Calculated properties

[PBEsol] rocksalt MgO/ZnO (110) superlattice, 1 and 1 cation planes in turn, stress-free, space group P4/mmm, pseudocubic axes a ≤ b, single domain at 0 K and fixed strain (remark: not checked against measurements; r2SCAN+rVV10 misses the rise in permittivity seen in real (Be,Mg)O films): mean static permittivity = 16.4, static permittivity normal to the layers = 16.6, static permittivity along a = 16.6, static permittivity along b = 16.6, static permittivity along c = 15.9
[r²SCAN+rVV10 with PBEsol's Born charges and ε∞] a (100) superlattice of anatase TiO2 and GeO2, 2 and 2 cation planes in turn, stress-free, space group Pmna, the ideal anatase cell's axes, single domain at 0 K and fixed strain (remark: this method missed its lab check): mean static permittivity = 22.0, static permittivity normal to the layers = 20.3, static permittivity along a = 20.3, static permittivity along b = 27.9, static permittivity along c = 17.7
[r²SCAN+rVV10] Ge- and Ce-codoped o-ZrO2 (Pca2₁), Ge at 6.25% and Ce at 6.25% of the cation sublattice, stress-free, one quasi-random Zr28Ge2Ce2O64 cell (remark: linear only in small fields): mean static permittivity (at fixed strain) = 32.6, static permittivity along the long axis a (at fixed strain) = 22.2, static permittivity along b (at fixed strain) = 32.2, static permittivity along the polar axis c (at fixed strain) = 43.6
[r²SCAN+rVV10 with PBEsol's Born charges and ε∞] rock-salt MgO with 2 Ga for Mg and 2 Li for Mg in 16 formula units, lowest arrangement found, stress-free, space group P4/mmm, pseudocubic axes a ≤ b ≤ c, single domain at 0 K and fixed strain (remark: this method missed its lab check; r2SCAN+rVV10 misses the rise in permittivity seen in real (Be,Mg)O films): mean static permittivity = 11.5, static permittivity along a = 12.7, static permittivity along b = 10.9, static permittivity along c = 10.9
[PBEsol] monoclinic (P21/c) Hf0.5Zr0.5O2 with La on 6.25% of the cation sites and Cl on 3.12% of the anion sites, stress-free, one quasi-random Hf15Zr15La2O62Cl2 cell: mean static permittivity (at fixed strain) = 20.6, lowest principal static permittivity (at fixed strain) = 17.4, middle principal static permittivity (at fixed strain) = 21.6, highest principal static permittivity (at fixed strain) = 22.8
[LDA] rutile TiO2 with 4 interstitial H and 1 Ti vacancy in 16 formula units, lowest arrangement found, stress-free, space group P1, the ideal rutile cell's axes a ≤ b, single domain at 0 K and fixed strain (remark: the same calculation in r2SCAN+rVV10 missed its lab check; the rutile cell can't hold a distortion that may lower it; functionals disagree over twofold along one direction; the cell is polar, so this may be a frozen ferroelectric's response; undoped rutile TiO2 comes out much too soft): mean static permittivity = 154, static permittivity along a = 130, static permittivity along b = 129, static permittivity along c = 204
[LDA] polar orthorhombic (Pca21) ZrO2 with Sr on 3.12% of the cation sites, compensating vacancies on 1.56% of the O sites and uncompensated vacancies on 1.56% of the O sites, stress-free, one quasi-random Zr31SrO62 cell (remark: not checked against measurements): mean static permittivity (at fixed strain) = 25.3, mean optical permittivity = 5.66, static permittivity along the long axis a (at fixed strain) = 21.6, static permittivity along b (at fixed strain) = 26.5, static permittivity along the polar axis c (at fixed strain) = 27.8
[PBEsol] perovskite BaZrO3 with 1 Mg for Ba in 8 formula units, stress-free, space group Amm2, pseudocubic axes a ≤ b ≤ c, single domain at 0 K and fixed strain (remark: the same calculation in r2SCAN+rVV10 missed its lab check; the cell is polar, so this may be a frozen ferroelectric's response): mean static permittivity = 37.2, static permittivity along a = 38.4, static permittivity along b = 36.5, static permittivity along c = 36.5
[HSE06] Si- and Sn-codoped o-ZrO2 (Pca2₁), Si at 3.12% and Sn at 3.12% of the cation sublattice, stress-free, one quasi-random Zr30SiSnO64 cell: mean static permittivity (at fixed strain) = 25.9, static permittivity along the long axis a (at fixed strain) = 20.0, static permittivity along b (at fixed strain) = 27.8, static permittivity along the polar axis c (at fixed strain) = 29.9
[r²SCAN+rVV10] polar orthorhombic (Pca21) Hf0.75Zr0.25O2 with Ti on 6.25% of the cation sites, stress-free, one quasi-random Hf23Zr7Ti2O64 cell: mean static permittivity (at fixed strain) = 24.0, static permittivity along the long axis a (at fixed strain) = 21.0, static permittivity along b (at fixed strain) = 26.3, static permittivity along the polar axis c (at fixed strain) = 24.7
[PBEsol] t-Hf0.5Zr0.5O2:Tm (P42/nmc) with 12.5% Tm on the cation sublattice and 3.12% charge-compensating V_O on the O sublattice, stress-free, one quasi-random Hf14Zr14Tm4O62 cell (remark: the same calculation in r2SCAN+rVV10 missed its lab check; the tetragonal cell is distorted, and is tetragonal only on average): mean static permittivity (at fixed strain) = 33.7, lowest principal static permittivity (at fixed strain) = 24.7, middle principal static permittivity (at fixed strain) = 37.2, highest principal static permittivity (at fixed strain) = 39.3
[r²SCAN+rVV10] O-deficient, Nd-doped monoclinic HfO2 (P21/c), 6.25% of cation sites holding Nd and 1.56% of O sites empty for charge neutrality, clamped to the polar phase's (001) plane at 0% biaxial strain, in its own lowest orientation, one quasi-random Hf30Nd2O63 cell (remark: not checked against measurements): mean static permittivity (at fixed strain) = 17.7, static permittivity normal to the film (at fixed strain, with its long axis along the film's normal and its twofold axis in the film's plane) = 15.2, mean optical permittivity = 4.59, lowest principal static permittivity (at fixed strain) = 14.8, middle principal static permittivity (at fixed strain) = 18.9, highest principal static permittivity (at fixed strain) = 19.5